compound & system & theory & remark & aluminum partial atomic charge (IAO scheme, ground state) [e] \\
\hline
amorphous Al2O3 with an amorphous ZrO2 overlayer & Al atom (bonded to 4 O at 1.74 to 1.81 Å; 2.8 Å from the defect's centre; 1.7 Å into the amorphous Al2O3 from the interface) at an O vacancy (charge 0; 0.9 Å into the amorphous Al2O3 from the interface) in a stack & DFT-HSE06 & one small model of the interface; includes a wider rearrangement of the stack & 1.32 \\
Al2O3/In0.5Ga0.5As(001) stack (As-terminated substrate) & Al atom (bonded to 1 F at 1.74 Å, 4 O at 1.91 to 2.19 Å and 1 As at 2.66 Å; bonded to the added F; 1.2 Å into the amorphous Al2O3 from the interface) at an As dangling bond (backed by one Al, one Ga and one In) with added F (charge -1; spin moment 1 μB; 0.3 Å into the In0.5Ga0.5As from the interface) in a stack & DFT-HSE06 & one small model of the interface; the alloy is an ordered stand-in; the passivant doesn't stay bonded at the defect; the defect has rebonded away from its first site & 1.17 \\
amorphous SiO2 with an amorphous Al2O3 overlayer & Al atom (bonded to 4 O at 1.75 to 1.84 Å; 3.0 Å from the defect's centre; 5.4 Å into the amorphous Al2O3 from the interface) at an O vacancy (charge +2; 5.2 Å into the amorphous Al2O3 from the interface) in a stack & DFT-HSE06 & one small model of the interface; includes a wider rearrangement of the stack & 1.32 \\
amorphous In3GaZn2O8 with an amorphous Al2O3 overlayer & Al atom (bonded to 5 O at 1.85 to 1.91 Å; 2.4 Å from the defect's centre; 0.7 Å into the amorphous Al2O3 from the interface) at an O vacancy (charge +2; 0.4 Å into the amorphous Al2O3 from the interface) in a stack & DFT-HSE06 & one small model of the interface; includes a wider rearrangement of the stack & 1.27 \\